First-principles data

| formula | symmetry | experiment | functional | remark | result |
|---|---|---|---|---|---|
| Zr4RuCu | #123 | - | SevenNet-0 (machine-learned potential) | - | modulus of rigidity (Hill average) 15.28 GPa; Hill Young's modulus EH 43.78 GPa; C11 139.1 GPa; C12 108.1 GPa; C13 93.19 GPa; C33 118.6 GPa |
| Al7N2P4As | #160 | - | MACE-MPA-0 (machine-learned potential) | - | modulus of rigidity (Hill average) 37.36 GPa; Hill Young's modulus EH 99.48 GPa; C11 142.4 GPa; C12 72.02 GPa; C13 64.98 GPa; C33 204.4 GPa |
| ordered Ta0.75Nb0.25Ru | #44 | - | PET-OMAD-S (machine-learned potential) | - | modulus of rigidity (Hill average) 62.98 GPa; Hill Young's modulus EH 174.4 GPa; frequency of the highest optical mode at Γ in the computed cell 229.4 cm^-1; mixing enthalpy with respect to Cmmm TaRu and Cmmm NbRu -0.393 meV per atom; ν_VRH 0.384; polycrystalline longitudinal elastic wave velocity vl 4.900 km s⁻¹ |
| Ti3Mo | #38 | Ti0.75Mo0.25 (alloy, bcc (β), Im-3m): Debye temperature = 320 K (calorimetric, low-temperature specific heat) | PET-OMat-S (machine-learned potential) | - | modulus of rigidity (Hill average) 40.53 GPa; Hill Young's modulus EH 109.9 GPa; ν_VRH 0.356; polycrystalline longitudinal elastic wave velocity vl 5.515 km s⁻¹; polycrystalline transverse sound velocity 2.611 km s⁻¹; Debye temperature from elastic constants 342.0 K |
| Hf4GaPbAs6 | #121 | - | PET-OMat-S (machine-learned potential) | - | modulus of rigidity (Hill average) 47.50 GPa; Hill Young's modulus EH 123.4 GPa; C11 219.3 GPa; C12 25.08 GPa; C13 60.53 GPa; C33 189.5 GPa |
| ZrIr5P | #123 | - | PET-MAD-S 1.6 (machine-learned potential) | - | modulus of rigidity (Hill average) 129.3 GPa; Hill Young's modulus EH 330.7 GPa; C11 401.3 GPa; C12 197.6 GPa; C13 137.1 GPa; C33 495.8 GPa |
| CaCu4Cd | #216 | - | MACE-MPA-0 (machine-learned potential) | - | modulus of rigidity (Hill average) 32.97 GPa; Hill Young's modulus EH 86.54 GPa; C11 112.3 GPa; C12 59.07 GPa; C44 38.05 GPa; ν_VRH 0.312 |
| ordered HgSe0.25Te0.75 | #156 | - | WC | - | modulus of rigidity (Hill average) 12.99 GPa; Hill Young's modulus EH 35.79 GPa; C33 73.99 GPa; C44 10.27 GPa; polycrystalline transverse sound velocity 1.288 km s⁻¹; Debye temperature from elastic constants 134.2 K |
| Ba2MgCaSe4 | P2/m | - | SevenNet-l3i5 (machine-learned potential) | - | modulus of rigidity (Hill average) 18.39 GPa; Hill Young's modulus EH 48.10 GPa; ν_VRH 0.308; polycrystalline longitudinal elastic wave velocity vl 3.818 km s⁻¹; polycrystalline transverse sound velocity 2.012 km s⁻¹; Debye temperature from elastic constants 215.7 K |
| Y2H2Te3Se | #6 | - | PET-OMAD-S+D3(BJ) (machine-learned potential) | doubtful: it relaxed to a cell whose proportions differ from the given one's by over 8% | modulus of rigidity (Hill average) 15.54 GPa; Hill Young's modulus EH 39.58 GPa; frequency of the highest optical mode at Γ in the computed cell 2019 cm^-1; mixing enthalpy with respect to P21/m YHSe2 and P21/m YHTe2 9.036 meV per atom; ν_VRH 0.273 |
| In4Al4SbAs7 | #160 | - | PET-MAD-S 1.6 (machine-learned potential) | - | modulus of rigidity (Hill average) 30.06 GPa; Hill Young's modulus EH 77.32 GPa; C11 103.7 GPa; C12 40.74 GPa; C13 33.33 GPa; C33 120.2 GPa |
| Sr2BeSb2 | #36 | - | PET-OMat-S (machine-learned potential) | - | modulus of rigidity (Hill average) 16.14 GPa; Hill Young's modulus EH 41.45 GPa; ν_VRH 0.284; polycrystalline longitudinal elastic wave velocity vl 3.496 km s⁻¹; polycrystalline transverse sound velocity 1.920 km s⁻¹; Debye temperature from elastic constants 199.8 K |
| FrPdH | #63 | - | BEEF-vdW | - | modulus of rigidity (Hill average) 5.17 GPa; Hill Young's modulus EH 13.84 GPa; ν_VRH 0.339; polycrystalline longitudinal elastic wave velocity vl 1.867 km s⁻¹; polycrystalline transverse sound velocity 0.920 km s⁻¹ |
| Co5Pt | #65 | - | SevenNet-0 (machine-learned potential) | - | modulus of rigidity (Hill average) 58.06 GPa; Hill Young's modulus EH 159.8 GPa; ν_VRH 0.376; polycrystalline longitudinal elastic wave velocity vl 5.027 km s⁻¹; polycrystalline transverse sound velocity 2.239 km s⁻¹; Debye temperature from elastic constants 331.3 K |
| Cd2Zn4S5Se | R3m | - | PET-MAD-S 1.6 (machine-learned potential) | - | modulus of rigidity (Hill average) 24.96 GPa; Hill Young's modulus EH 66.49 GPa; C11 99.32 GPa; C12 49.15 GPa; C13 43.34 GPa; C33 124.7 GPa |
| NaAgS | #216 | - | PET-OMAD-S (machine-learned potential) | - | modulus of rigidity (Hill average) 15.30 GPa; Hill Young's modulus EH 41.07 GPa; C11 65.59 GPa; C12 32.11 GPa; C44 14.41 GPa; ν_VRH 0.342 |